Calculated properties

1. amorphous Si3N4 with 4.3 NH2 and 4.3 NH per nm², tetrakis(ethylmethylamido)hafnium adsorbed on a full inhibitor layer of acetic acid (bound by AcOH + NH2* → C2H3O2* + NH3; 4.3 per nm²), 1.16 nm² cell, gas at 10 Pa: transition-state theory on r2SCAN+rVV10 (remark: not checked against measurements; crowded by its periodic images; one patch of a glass that a learned potential made; the slab has a lower form; with estimated vibrations) log10 θ_mol,eq (fractional, non-reactive) at 250 °C -7.9
2. the reaction CHNH2* → CNH2* + H* on Si-terminated CoSi2(111): rev-vdW-DF2 (remark: this method missed its lab check) activation energy (Ea) relative to the adsorbed reactant state 0.91 eV
3. amorphous In-Ga-Zn-O (In:Ga:Zn = 1:1:2), O atom (bonded to 1 In and 2 Zn; 2.93 Å from the defect) at an O vacancy (charge +2; the missing O was bonded to 2 In and 2 Zn; nearest metals Zn at 2.1 Å, In at 2.1 Å, In at 2.5 Å, Zn at 2.7 Å and Zn at 3.3 Å): HSE06 on r2SCAN geometries (remark: such values missed their lab check; a learned potential made the glass) ¹⁷O C_Q 5.10 MHz
4. h-boron nitride in No. 194, Sr incorporated on the B sublattice: r2SCAN+rVV10 with HSE06 band edges (remark: such peaks were too low in GaN; this method missed its lab check on levels) photoluminescence peak energy for radiative recombination of a conduction-band electron with the defect in charge state 0 2.46 eV
5. regular Si-O bond near the boundary between an amorphous SiO₂ layer and its amorphous InGaZnO₄ underlayer (model 2), 2.1 Å into the amorphous SiO2 from interface 1, total charge 0, reaction: Si-O + H2O → Si-OH + H-O: r2SCAN+rVV10 + transition-state theory with a kT/h prefactor (remark: one path at one site in one model; may include a change elsewhere in the stack; not checked against measurements) base-10 logarithm of the zero-point-corrected forward rate in s⁻¹ at 125 °C -8.1, base-10 logarithm of the zero-point-corrected forward rate in s⁻¹ at 400 °C 0.7, log10 k_−1 (k_−1 in s⁻¹, reverse step, ZPE-corrected) at 125 °C -1.4, log10 k_−1 (k_−1 in s⁻¹, reverse step, ZPE-corrected) at 400 °C 4.7
6. alpha-Al2O3 in R-3c, Mg on Al's site, in its lowest form at each charge: HSE06 (remark: the supercell may bias an open shell's anisotropy; not checked against measurements) change in defect formation energy at -1.5% volumetric strain under hydrostatic deformation, charge state 0 129 meV, change in defect formation energy at +1.5% volumetric strain under hydrostatic deformation, charge state 0 -130 meV, change in defect formation energy at -2% biaxial strain in the (001) plane for charge state 0 294 meV, change in defect formation energy at +2% biaxial strain in the (001) plane for charge state 0 -333 meV, E_form(ε = -1%) − E_form(ε = 0), uniaxial σ ∥ [100], q = 0, lowest-energy orientation 50 meV, E_form(ε = +1%) − E_form(ε = 0), uniaxial σ ∥ [100], q = 0, lowest-energy orientation -65 meV
7. amorphous In-Ga-Zn-O (In:Ga:Zn = 10:1:1), O atom (bonded to 2 In and 1 Ga; 1.91 Å from the defect) at interstitial H (charge +1; as a hydroxyl; nearest metals In at 2.5 Å, In at 2.7 Å, Ga at 2.7 Å, In at 2.8 Å and In at 2.9 Å): r2SCAN (remark: such values missed their lab check; a learned potential made the glass; includes a lasting rearrangement of the glass) ¹⁷O C_Q 4.87 MHz, asymmetry parameter η of the electric field gradient tensor 0.23
8. near-interface V_O, amorphous HfO₂ on 1L MoS₂, layer: amorphous HfO₂, distance from interface 1: 1.1 Å, bonded atoms: 2 Hf: HSE06+D3(BJ) (remark: one site in one model; shallow levels aren't counted; the defect moves or rebonds away from this site; a lower structure may be missing) most stable charge state from VBM to CBM of ML MoS₂ 2 e
9. gas-phase ligand exchange Cu(acac)2 + BH3 → CuH(acac) + BH2OC(CH3)(CHC(CH3)(O)), acac: acetylacetonate: r2SCAN-D4//ωB97X-D3(BJ) (remark: not checked against measurements) ΔH_rxn at 298 K -25.5 kJ/mol
10. BH2OH adsorbed on Mo(110): detailed balance with unit sticking on RPBE//rev-vdW-DF2 (remark: the same calculation in rev-vdW-DF2 missed its lab check on binding energies) lg(k_des/s⁻¹) at T = 200 °C 2.2, lg(k_des/s⁻¹) at T = 300 °C 4.9, lg(k_des/s⁻¹) at T = 400 °C 6.7
11. amorphous In-Ga-Zn oxide (In:Ga:Zn = 1:1:4), Zn atom (neighbours O at 1.88, 2.01 and 2.02 Å; H at 1.63 Å; nearest metal Zn at 2.72 Å; 1.63 Å from the defect) at an O vacancy holding one H (charge -1; as H on metal; the missing O was bonded to 1 Ga and 2 Zn; nearest metals Zn at 1.6 Å, Zn at 1.7 Å, Zn at 2.1 Å, Zn at 2.2 Å and Zn at 3.3 Å): LAK ΔSCF on r2SCAN geometries (remark: not checked against measurements; a learned potential made the glass; it may ionize in a larger cell; metals trap two of the electrons, and in HSE06 such forms are almost never as stable as charge +1; includes a lasting rearrangement of the glass; without the cell's charged background, about 0.2 eV higher per unit of positive charge) Zn 2p core-level binding energy shift relative to the Zn average in the defect-free film 0.18 eV
12. Σ59 (553)[1-10] symmetric tilt grain boundary in rock-salt MgO: HSE06 (remark: from thin grains and few k-points, so it can be tenths of an eV off; the two grains' band edges are offset, which narrows the gap) theoretical Eg 4.12 eV, highest occupied level minus bulk valence band maximum 0.65 eV, energy of the lowest empty state relative to the bulk conduction-band edge -1.14 eV